{"formula": "Y₅Zr", "sg": "Amm2, orthorhombic", "xc": "DFT (r2SCAN)", "remark": "metallic, and in good metals electrons carry most of the heat", "K/μ": 1.70, "longitudinal sound velocity vL [km s⁻¹]": 4.19, "speed of sound (transverse waves) [km s⁻¹]": 2.40, "average acoustic velocity [km s⁻¹]": 2.67, "characteristic Debye temperature Θ [K]": 252, "minimum lattice thermal conductivity κ_min [W/(m K)]": 0.50}
{"formula": "Ti₂WZn", "sg": "P4/mmm, tetragonal", "xc": "DFT (r2SCAN)", "remark": "metallic, and in good metals electrons carry most of the heat", "K/μ": 2.53, "longitudinal sound velocity vL [km s⁻¹]": 4.97, "speed of sound (transverse waves) [km s⁻¹]": 2.53, "average acoustic velocity [km s⁻¹]": 2.83, "characteristic Debye temperature Θ [K]": 336, "minimum lattice thermal conductivity κ_min [W/(m K)]": 0.89}
{"formula": "BaCa₆O₁₇P₄", "sg": "R3̄m, rhombohedral", "xc": "DFT (r2SCAN)", "K/μ": 1.95, "longitudinal sound velocity vL [km s⁻¹]": 6.89, "speed of sound (transverse waves) [km s⁻¹]": 3.80, "average acoustic velocity [km s⁻¹]": 4.24, "characteristic Debye temperature Θ [K]": 536, "minimum lattice thermal conductivity κ_min [W/(m K)]": 1.5}
{"formula": "NbAlB4", "sg": "P6/mmm", "xc": "DFT (r2SCAN)", "remark": "metallic, and in good metals electrons carry most of the heat", "K/μ": 1.26, "longitudinal sound velocity vL [km s⁻¹]": 9.73, "speed of sound (transverse waves) [km s⁻¹]": 6.04, "average acoustic velocity [km s⁻¹]": 6.66, "characteristic Debye temperature Θ [K]": 958, "minimum lattice thermal conductivity κ_min [W/(m K)]": 2.8}